Computed values

Task: estimate the HSE06 hybrid DFT result for the (10-10) facet of hexagonal Co5Ni (P-62m) (slab thickness = 7.4 Å) (remark: doubtful: the run may have ended in a false, metastable or unconverged electronic or spin state).
Answer: WF 4.38 eV

Q: What does GGA-PBEsol give for the (10-10) surface of BaNi3 (P63/mmc) (10.6 Å film)?
A: The WF is 3.22 eV.

Task: estimate the r2SCAN meta-GGA result for a (010) film of NbW2Mo (about 9 Å thick (on the ordered crystal's own axes), with V for the outermost Mo).
Answer: WF 4.67 eV

Task: estimate the rev-vdW-DF2 result for a sheet of HfZr2STe5 (Cm) (1 layer).
Answer: WF 5.07 eV

Task: estimate the r2SCAN meta-GGA result for the (010) facet of orthorhombic AsGa2InN2 (Imm2) (slab thickness = 5.4 Å) (remark: doubtful).
Answer: WF 4.06 eV

Task: estimate the GGA-PBEsol result for the (010) facet of orthorhombic C2Ge5Si3 (Imm2) (slab thickness = 5.4 Å).
Answer: WF 4.55 eV

Task: estimate the r2SCAN+rVV10 result for the (100) facet of monoclinic CCr2Si2Y2 (C2/m) (slab thickness = 4.3 Å).
Answer: WF 3.94 eV

Q: What does MS0 give for a (10-10) film of Mg3La3PdIn2 (about 13 Å thick (on the ordered crystal's own axes), with Sn for the outermost In)?
A: The WF is 2.95 eV.

Task: estimate the AM05 result for the (110) facet of L21 InMnPd2 (slab thickness = 4.5 Å).
Answer: WF 4.24 eV

Q: What does HSE06 hybrid DFT give for the (11-20) surface of LaAg2Zn (R-3m) (6.9 Å film)?
A: The WF is 3.42 eV.

Q: What does DFT-LDA give for the (11-20) facet of trigonal AgCu2 (P-3m1) (slab thickness = 6.7 Å)?
A: The WF is 4.50 eV.

Q: What does HSE06 hybrid DFT give for the (010) surface of La2FeCoCGe2 (Cm) (10.1 Å film)?
A: The WF is 3.66 eV.

Task: estimate the HSE06 hybrid DFT result for the (001) facet of monoclinic HfNTi (C2/m) (slab thickness = 4.8 Å).
Answer: WF 3.89 eV

Q: What does DFT-LDA give for the (10-10) facet of hexagonal AlTi2 (P63/mmc) (slab thickness = 15.6 Å)?
A: The WF is 4.07 eV.

Task: estimate the HSE06 hybrid DFT result for a film with its surfaces parallel to the (010) planes of AgFeY3 (slab thickness of about 8 Å, indexed in the ordered cell, Ag atoms nearest the surface replaced with Cu) (remark: doubtful).
Answer: WF 2.89 eV

Task: estimate the HISS result for the (100) facet of tetragonal CaGe2IrMn (I-4m2) (slab thickness = 6.0 Å).
Answer: WF 3.86 eV

Task: estimate the GGA-PBEsol result for the (100) facet of tetragonal Si2VZr2 (P4/mbm) (slab thickness = 9.9 Å).
Answer: WF 3.78 eV

Q: What does vdW-DF-C09 give for the (100) surface of YRh3P (I4mm) (3.9 Å film)?
A: The WF is 4.02 eV.

Task: estimate the HSE06 hybrid DFT result for a (001) film of AuIn (about 13 Å thick, with Ag for the outermost In).
Answer: WF 4.25 eV

Q: What does r2SCAN meta-GGA give for the (110) facet of tetragonal SSiY2 (I41/amd) (slab thickness = 9.9 Å)?
A: The WF is 3.72 eV.

Task: estimate the r2SCAN+SOC result for the (100) surface of B11 TiAu (P4/nmm) (8.3 Å film).
Answer: WF 3.74 eV

Task: estimate the MS0 result for the (010) surface of Sc2SiSe (Cmcm) (10.4 Å film).
Answer: WF 3.37 eV

Task: estimate the HSE06 hybrid DFT result for the (010) facet of orthorhombic NiSc3Zn2 (Cmmm) (slab thickness = 20.6 Å).
Answer: WF 3.90 eV

Task: estimate the r2SCAN meta-GGA result for the (101) surface of Ti2Ag (I4/mmm) (14.1 Å film).
Answer: WF 3.36 eV

Q: What does r2SCAN meta-GGA give for the (010) facet of orthorhombic BaGe2Ru2 (Fddd) (slab thickness = 13.1 Å)?
A: The WF is 3.83 eV.

Task: estimate the GGA-PBEsol result for a (0001) film of La2Pd6P (about 11 Å thick (on the ordered crystal's own axes)).
Answer: WF 4.30 eV

Q: What does r2SCAN+D3(BJ) give for the (10-11) surface of Y4RuIr2 (R-3m) (8.1 Å film)?
A: The WF is 2.66 eV.

Task: estimate the HSE12 result for the (001) facet of orthorhombic CoTi (Cmcm) (slab thickness = 7.9 Å).
Answer: WF 4.50 eV

Task: estimate the r2SCAN meta-GGA result for the (100) facet of orthorhombic CuO2Sr (Cmcm) (slab thickness = 7.2 Å) (remark: doubtful).
Answer: WF 2.07 eV

Task: estimate the DFT-LDA result for the (010) facet of monoclinic As6Ca3HfSc2 (C2/m) (slab thickness = 17.7 Å) (remark: doubtful).
Answer: WF 4.09 eV

Q: What does GGA-PBEsol give for the (100) surface of ErPd2Si2 (I4/mmm) (8.2 Å film)?
A: The WF is 4.24 eV.

Q: What does GGA-PBEsol give for the (101) facet of tetragonal PtRh2 (I4/mmm) (slab thickness = 10.5 Å)?
A: The WF is 4.96 eV.